HSE06 predicts that La substituting for Ca in BaCaZnSe3 [Cmcm] (1 in 6) has a calculated widest band gap in the vicinity of the Fermi level of 2.616 eV and a calculated HOMO-LUMO gap of 0.000 eV.

r2SCAN-L predicts that C_B in tetragonal Cr2NiB2 [P4/mbm] (1/16 substitution) (remark: doubtful: it includes the strain energy of another functional's geometry) has a substitution energy E_sub of 1.31 eV.

PBEsol gives Ge substituting for Ga (site 4 of 5) in Ga5AlP2As4 [Pmm2] (1 in 10) a substitution energy E_sub of 1.40 eV.

r²SCAN predicts that the (110) surface of InGa2Al2N5 [I4mm] (8.6 Å film) has an ionization potential (IP) of 4.51 eV.

PET-OMat-S (machine-learned potential) predicts that Cl substituting for S (site 3 of 3) in Hg5ZnS3Se3 [P3m1] (1 in 9) has a substitution energy E_sub of -0.75 eV.

PET-MAD-S 1.6 (machine-learned potential) gives monoclinic BaPt2GeBi [P2_1/m] (remark: without LO-TO splitting) a highest Γ-point phonon frequency of 201 cm-1.

r2SCAN+SOC predicts that Cd_Mg in tetragonal MgLaY [I4mm] (1/9 substitution) (remark: doubtful: it includes the strain energy of another functional's geometry) has a substitution energy E_sub of -0.51 eV.

r²SCAN gives B_C in Ti2GaC MAX phase [P6_3/mmc] (1/8 substitution) a substitution energy E_sub of 1.59 eV.

r²SCAN gives a neutral N interstitial in Hf2Ga2Al [Fdd2] (30-atom cell, from the pure elements) (remark: doubtful) an E_f of -0.63 eV.

r²SCAN predicts that hexagonal strontium telluride (SrTe) [P6_3/mmc] has an elastic constant C44 of 24.63 GPa, a Poisson's ratio (Voigt–Reuss–Hill average) of 0.247, a longitudinal acoustic velocity (polycrystalline average) of 3.662 km s⁻¹, an aggregate shear-wave velocity V_S of 2.123 km s⁻¹ and a Θ_D (elastic) of 208.2 K.

r²SCAN gives In_As[0] (site 2 of 2) in monoclinic InAl4As2Sb3 [Cm] (30-atom supercell, referenced to the pure elements) an E_f of 3.00 eV.

HSE12s predicts that a monoclinic CsZnBr3(001) slab [C2/m] (11.6 Å slab) has a calculated bandgap energy of 5.39 eV.

r2SCAN+D3(BJ) predicts that a tetragonal Y2Sc4Sn3O2(101) slab [I4/mmm] (12.8 Å slab) has a calculated bandgap energy of 0.00 eV.

HISS gives a trigonal Mg2Ir3Sb(10-10) slab [P-3m1] (11.5 Å slab) a calculated bandgap energy of 0.00 eV.

HSE06 predicts that Sc8Bi3SbS4 [Fmm2] has a mean atomic volume of 22.2 A^3/atom.

SOGGA gives Se_I in orthorhombic RaBiO2I [Cmcm] (1/8 substitution) (remark: doubtful: differences from other cells or methods may come from unequal k-meshes, smearings or other settings) a highest spin moment of any atom of 0.446 Bohr magnetons.

r²SCAN predicts that a sheet of CuC4N2H4Cl2 has a highest spin moment of any atom of 0.609 Bohr magnetons.

HSE06+D3 gives LaHI2 [Cmcm] a lattice parameter a of 4.211 angstrom, a unit-cell parameter c of 15.89 angstrom, a mass density of 5.358 g/cc, a nearest-neighbor distance averaged over all atoms of 2.843 angstrom and a mean nearest-neighbour (NN) distance of lanthanum for a coordination number of 3 of 2.431 angstrom.

PBEsol gives monoclinic Hf3Co2Ni4Si6 [C2/m] a near-Fermi-level density of states (DOS, window half-width ≈ 0.4 eV) of 0.619 states/eV per atom, an electron spin polarization in an energy window around E_F of -3.97 % and a highest spin moment of any atom of 0.363 Bohr magnetons.

r²SCAN gives a hexagonal ZrCuGa(11-20) slab [P-6m2] (4.1 Å slab) a specific surface energy of 1.89 J/m2.

r²SCAN gives Bi substituting for W in WPt2 [Immm] (1 in 9) a near-Fermi-level density of states (DOS, window half-width ≈ 0.4 eV) of 0.508 states/eV per atom.

PBEsol gives Ti_Zr[0] (site 2 of 2) in rhombohedral Zr2Ti2CrN5 [R3m] (40-atom supercell, referenced to the pure elements) an E_f of 0.01 eV.

LDA predicts that a rhombohedral TiZn6(0001) slab [R-3m] (6.9 Å slab) has a near-Fermi-level density of states (DOS, window half-width ≈ 0.2 eV) of 0.573 states/eV per atom.

PBEsol predicts that rhombohedral La2Rh [R-3m] (remark: doubtful: it relaxed to a cell whose proportions differ from the given one's by over 8%) has a mean atomic volume of 29.4 A^3/atom.